Computed values

r2SCAN run on Ta₅Mo₄Fe [#123] finished: total magnetic moment per atom = 0.0 μB/atom
r2SCAN run on GdCo₂SiP [#107] finished: total magnetic moment per atom = 1.7 μB/atom
r2SCAN run on RhPd₆Cu [#123] finished: total magnetic moment per atom = 0.4 μB/atom
r2SCAN run on Zr₂Co₃Pt [#166] finished: total magnetic moment per atom = 0.6 μB/atom
r²SCAN+U run on BaSr7Mo8O24 [P2] finished: total magnetic moment per atom = 0.0 μB/atom
r2SCAN run on Hf₃Ti₂Zn [#65] finished: total magnetic moment per atom = 0.0 μB/atom
r2SCAN run on ZrMn₃B₂ [#191] finished: total magnetic moment per atom = 1.0 μB/atom
r2SCAN run on Cr₂CoC [#62] finished: total magnetic moment per atom = 0.0 μB/atom
r2SCAN run on Ni₂PdS₄ [#227] finished: total magnetic moment per atom = 0.0 μB/atom
r²SCAN+U+rVV10 run on RbCrGe₂Cl₈ [#147] finished: total magnetic moment per atom = 0.2 μB/atom
r²SCAN+U run on CsMnP₄O₁₂ [#4] finished: total magnetic moment per atom = 0.2 μB/atom
r²SCAN+rVV10 run on C₂₂H₁₂N₆NiS₄ [#2] finished: total magnetic moment per atom = 0.0 μB/atom